First-principles data

[transition-state theory on rev-vdW-DF2//r2SCAN+rVV10] bare Si(100), with buckled dimers (p(2×2)), reaction PH2(tBu) → PH(tBu)* + H* (PH2(tBu) = (tert-butyl)phosphine), 1.18 nm² cell, gas at 10 Pa (remark: this method missed its lab check on sticking probabilities; a lower path may exist): Arrhenius activation energy E_a with the adsorbed state as initial state, T = 250 °C = 0.40 eV, log10 of the first-order rate constant for reaction of the adsorbed species, in s⁻¹, at 250 °C = 9.1, log10 of the backward rate constant (s⁻¹) at 250 °C = 5.4, lg(r_f / s⁻¹) per site, reverse reaction excluded, T = 250 °C = 4.4
[HSE06//r2SCAN+rVV10] bare monoclinic HfO2(-111), 1.31 nm² cell: valence band maximum of the slab relative to vacuum = -7.53 eV, conduction band edge position of the slab vs. vacuum = -1.91 eV
[r2SCAN ΔSCF] InGaZnO4 (amorphous, low density, 5.24 g/cm³), O atom (neighbours Ga at 1.80 Å (which has 4 O), Zn at 1.92 Å (4 O), Zn at 1.94 Å (2 O); 2.68 Å from the defect) at an O vacancy (charge 0; the missing O was bonded to 1 Ga and 2 Zn; nearest metals Zn at 1.4 Å, Zn at 1.6 Å, Ga at 1.6 Å, Zn at 3.5 Å and Ga at 3.6 Å) (remark: not checked against measurements; a learned potential made the glass): O 1s core-level binding energy shift relative to the O average in the defect-free film = -0.07 eV
[rev-vdW-DF2] hydroxylated (101) face of α-cristobalite SiO2 with 4.9 OH nm⁻² present as single silanols, band of the O-H stretch of weakly hydrogen-bonded OH bonded to Si (3 modes per cell) at the reacting site before the step O-H* + Si(nPr)(OMe)3 → O-Si(nPr)(OMe)2* + MeOH, 1.6 nm² cell (remark: not checked against measurements): out-of-plane IR intensity per cell = 50 km/mol
[rev-vdW-DF2] acac* + CH3CH2OH* → Hacac* + CH3CH2O* on Ru(0001), Hacac: acetylacetone (enol), acac: acetylacetonate (remark: this method missed its lab check): energy barrier measured from the isolated adsorbed reactants = 0.08 eV
[r2SCAN+rVV10//rev-vdW-DF2] SiF3 on Mo(110) (remark: the same calculation in rev-vdW-DF2 missed its lab check): formation energy referenced to gas-phase HF, SiH4 and H2 = -5.47 eV
[r2SCAN on HSE06 geometries] alpha-aluminium oxide, copper at the aluminum position, charge -1, spin 1/2, about C1 symmetry, nucleus: Cu with 6 O at 1.92 to 2.16 Å, part of the defect and with the most spin (remark: transition-metal guests' couplings missed their lab check; the orbital term is left out, and may be large): dipolar ⁶³Cu hyperfine coupling A_dip (A∥ = A_iso + 2A_dip) = 278 MHz
[HSE06 on r2SCAN geometries] amorphous 3:1:2 indium-gallium-zinc oxide, Zn atom (bonded to 4 O at 1.89 to 2.08 Å), defect-free, quenched sample 2 (remark: such values missed their lab check; a learned potential made the glass): QCC C_Q for Zn-67 = -24.3 MHz
[r2SCAN+rVV10] ZnCl2 bulk (Pna21), etch reaction ZnCl2(s) + 2 THF(g) → ZnCl2(THF)2(g): energy change of the overall reaction per etched atom = -0.11 eV